We ran DFT (r2SCAN) on tetragonal Lu$_2$NiBC$_2$ (space group #129) and found that its magnetic moment per atom is 0.00 μB per atom.
We ran hybrid DFT (HSE06) on cubic Th$_3$Pd$_3$Sb$_4$ (space group #220) and found that its calculated E$_g$ is 1.15 eV.
When tetragonal Ti$_2$FeAl (space group #123) is calculated with DFT-PBE, the largest atomic magnetic moment is 1.22 μB, the spontaneous magnetization is 0.00 T, the absolute DOS spin polarization at E$_F$ is 0.0 % and the energy gain of the FM state over the most stable alternative spin configuration is -1 meV per magnetic atom.
We ran r2SCAN+rVV10 on monoclinic AlB$_3$O$_6$ (space group #4) and found that its magnetic moment per atom is 0.00 μB per atom.
We ran DFT (r2SCAN) on Hf3Cu10Al3 (space group Pm-3m) and found that its density ρ is 9.31 g/cm³, its cohesive energy of the solid is 4.50 eV per atom and its D(E$_F$) is 0.469 per eV per atom.
When Zn2Hf3Ta2O13 (space group P1) is calculated with hybrid DFT (HSE06), the formation energy is -2.91 eV per atom.
When monoclinic Bi$_2$WO$_6$ (space group #12) is calculated with hybrid DFT (HSE06), the calculated direct band gap is 3.39 eV.
When monoclinic NiVO(PO$_4$) (space group #15) is calculated with r2SCAN+U, the formation energy is -2.26 eV per atom.
We ran DFT (r2SCAN) on marcasite LiO2 (space group Pnnm) and found that its density ρ is 2.41 g/cm³, its energy relative to competing phases is 41 meV atom⁻¹ and its cohesive energy of the solid is 3.41 eV per atom.
We ran DFT-PBE on orthorhombic CsBr (space group #63) and found that its volume per atom is 46.1 Å3/atom.
We ran DD-r2SCANH with spin-orbit coupling on orthorhombic CuHgPS$_4$ (space group #33) and found that its calculated E$_g$ is 2.00 eV.
When Mn2VPN4 (space group P21) is calculated with a test of r2SCAN's magnetic order (no splitting calculated), the HSE06-calculated average altermagnetic (AM) splitting of opposite-spin bands is 0.000 eV.
We ran DFT (r2SCAN) on EuRh2Ge2 (space group I4/mmm) and found that its formation energy is -0.90 eV per atom.
When hexagonal RbYTe$_2$ (space group #194) is calculated with r2SCAN+rVV10, the formation energy is -1.66 eV per atom.
We ran DFT (r2SCAN) on monoclinic Ba$_6$NiZn$_3$ (space group #12) and found that its largest atomic magnetic moment is 0.08 μB, its spontaneous magnetization is 0.02 T, its absolute DOS spin polarization at E$_F$ is 9 % and its energy gain of the FM state over the most stable alternative spin configuration is 105 meV per magnetic atom.
We ran DFT (r2SCAN) on Th3NiPd2 (space group Cmcm) (remark: the magnetic order is undecided) and found that its largest atomic magnetic moment is 0.06 μB, its spontaneous magnetization is 0.04 T, its absolute DOS spin polarization at E$_F$ is 16 % and its energy gain of the FM state over the most stable alternative spin configuration is 1 meV per magnetic atom.